DFT results

r2SCAN meta-GGA gives orthorhombic SrPd (#63) a V/N of 27.1 Å3/atom. HSEsol gives Ba8Bi8AuCl39 (P2) a V/N of 35.3 Å3/atom. r2SCAN meta-GGA predicts that ZnGaIr4Te4 (P-3m1) has a V/N of 22.4 Å3/atom. r2SCAN meta-GGA gives CaYGe2 (Cmcm) a V/N of 25.8 Å3/atom. HSE06 hybrid DFT gives LaZn3N3 (P63/mmc) a V/N of 13.4 Å3/atom. r2SCAN meta-GGA predicts that rhombohedral LuPuO4 (#166) has a V/N of 12.2 Å3/atom. r2SCAN meta-GGA predicts that monoclinic Mn5Sc3Ti4O16 (#3) has a V/N of 11.7 Å3/atom. r²SCAN+U predicts that monoclinic AuVO4 (#15) has a V/N of 15.4 Å3/atom. r²SCAN+rVV10 predicts that monoclinic HfGe2MoTe3O2F16 (#5) has a V/N of 15.2 Å3/atom. r2SCAN meta-GGA gives Sc8B8N3Cl (P3m1) a V/N of 11.2 Å3/atom. r²SCAN+rVV10 gives orthorhombic Bi2BeV2O9 (#36) a V/N of 12.1 Å3/atom. r²SCAN+rVV10 predicts that BaTiN2 (Pbca) has a V/N of 16.8 Å3/atom. HSEsol gives Ba24RhSb5I30 (C2/m) a V/N of 48.8 Å3/atom. HSE06+D3 gives rhombohedral CdAlSbTe (#160) a V/N of 30.4 Å3/atom. r²SCANh gives rhombohedral CuTiS2 (#160) a V/N of 17.1 Å3/atom. HSEsol gives rhombohedral MgVO2 (#166) a V/N of 9.3 Å3/atom.